First-principles data

At the r²SCAN level, MgBaC4 (space group Cmmm) shows a formation energy of 0.2 eV per atom.

According to r²SCAN, beryllium telluride (BeTe) (space group P42/mnm) has a volume of 24 Å³ per atom.

At the r²SCAN level, HfSi3O8 (space group C2/m) shows a calculated band gap of 4.1 eV.

At the r²SCAN level, Ga2Si2S3O3 (space group P1) shows a static dielectric constant of 11.

According to HSE, trinickel boride (Ni3B) (space group R-3c) has a calculated band gap of 0.0 eV. In the lab, Ni3B (Pnma) shows a band gap of 0 eV (a metal, no gap).

At the r2SCAN+rVV10 level, zincblende beryllium selenide (ε_biax = +1% in the (001) plane) shows a calculated smallest direct gap of 4.861 eV. Measurements on unstrained BeSe (zincblende, F-43m) find a smallest direct gap of 5.5 eV (direct gap at zone centre).

According to GGA-PBEsol, ordered Cs0.5Rb1.5KAs (space group P3m1) (under 1 GPa pressure) (remark: without LO-TO splitting) has a highest zone-center phonon of 140 cm⁻¹.

At the HLE17 level, Ba2Ca4HfO8 (space group I4/mmm) (remark: doubtful) shows a hole mass (harmonic mean over directions) of 0.957 m_e.

According to MACE-MPA-0 (machine-learned potential), CuAuCaSi2 (space group I-4m2) has a bulk modulus of 92 GPa.

According to DFT-LDA, Zn3AuPd2 (space group P4/mmm) has a formation energy of -0.5 eV per atom.

According to M06-SX, ordered In0.5Ga0.5P0.5As0.5 (space group Pmm2) has a calculated smallest direct gap of 1.280 eV.

According to PET-OMAD-S (machine-learned potential), AlBP2 (space group P-4m2) (ε_biax = +1% in the (001) plane) has a mean lattice thermal conductivity at 300 K of 91.11 W/(m K), a lattice thermal conductivity across the c axis at 300 K of 98.66 W/(m K), a lattice thermal conductivity along the c axis at 300 K of 76.01 W/(m K) and a mean lattice thermal conductivity at 300 K with a single isotope of each element of 92.45 W/(m K).

At the GGA-PBEsol level, ordered CdS0.75Se0.125Te0.125 (space group R3m) ([0001] axis strained uniaxially by +1%) shows an energy relative to the unstrained cell of 0.533 meV/atom and a uniaxial stress, positive in tension of 0.652 GPa.

At the PET-OMAD-S (machine-learned potential) level, CuAu-ordered copper aluminium disulphide shows a formation energy of -0.8 eV per atom.

At the evGW@r2SCAN level, ordered SeIBr0.75Cl0.25 (space group P1) shows a calculated band gap of 2.5 eV.

According to PET-OMat-S (machine-learned potential), Y3LaSb2Se2 (space group Pm) has a shear modulus (Hill average) of 33.35 GPa, a Young's modulus (Hill average) of 85.26 GPa, a highest zone-centre vibration of the computed cell of 179.0 cm⁻¹, an energy of mixing from La2SbSe and Y2SbSe in the R-3m structure of 5.960 meV/atom, a Poisson's ratio (Hill average) of 0.278 and a longitudinal speed of sound in a polycrystal of 4.268 km/s.

According to PBEsol+D3, Li2Mg2SbBi (space group P4mm) has a volume of 24 Å³ per atom.

According to HSE06+D3, PS (space group C2/c) (under 2 GPa pressure) has a calculated smallest direct gap of 2.758 eV.

At the optB86b-vdW level, SnGe4O9 (space group C2) shows an electron effective mass of 1.19 electron masses.

According to r²SCAN, ordered Mg0.2Zn0.8S0.2Se0.8 (space group R3m) (remark: without LO-TO splitting) has a highest zone-center phonon of 340 cm⁻¹.

According to rev-vdW-DF2, ordered Hf0.75Ti0.25Se1.25Te0.75 (space group P3m1) has a density of states within about 0.4 eV of the Fermi level of 0.285 states/eV per atom.

At the HSE level, CuLi4NF2 (space group Immm) (remark: without LO-TO splitting) shows a highest zone-center phonon of 921 cm⁻¹.

At the GGA-PBEsol level, NbCsK2O4 (space group I-4) shows a calculated smallest direct gap of 3.542 eV.

At the HSE level, Sn8AgCuPd2 (space group I4/mmm) shows a bulk modulus of 75 GPa.

At the WC level, Ag2Pt5Pd (space group Immm) shows a calculated band gap of 0.0 eV.

According to GGA-PBEsol, ordered Mg0.5Zn0.5Cl (space group C2/m) (remark: doubtful: it relaxed to a cell whose proportions differ from the given one's by over 8%) has a mean electronic relative permittivity of 5.587 and a long-wavelength refractive index (mean over directions) of 2.364.

According to CAM-B3LYP, ordered LiSrP0.5As0.5 (space group P-6m2) (using the Li2Ba2PAs cell parameters) has a calculated band gap of 4.0 eV.

According to HSE12s, Sn2Ru2LaCa (space group P4mm) (ε_biax = +4.5% in the (001) plane) (remark: without LO-TO splitting) has a highest zone-center phonon of 203 cm⁻¹.

At the r2SCAN+SOC level, GaTl2La3 (space group P-3m1) shows a density of states within about 0.4 eV of the Fermi level of 0.735 states/eV per atom.

According to GGA-PBEsol, NaICl2 (space group R-3m) has a volume of 30 Å³ per atom.

According to optB88-vdW, Al2Fe2La2C (space group C2/m) (ε_biax = +1.6% in the (001) plane) has a density of states within about 0.2 eV of the Fermi level of 0.708 states/eV per atom.

At the r²SCAN level, K3RbGe2As4 (space group Cm) (+2% uniaxial strain along [100]) shows an energy relative to the unstrained cell of 1.210 meV/atom and a uniaxial stress, positive in tension of 0.609 GPa.